Formula; Symmetry; System; Theory; E_strained − E_unstrained [meV per atom]; Uniaxial normal stress (compression negative) [GPa]
PbAt₂; P6₃mc; +2.4% axial strain along [11-20] at fixed cross-section; rVV10; 2.006; 0.590
CdMgS2; Pmn21; +2.4% uniaxial strain along [001]; r2SCAN+D3(BJ)-ATM; 1.275; 0.752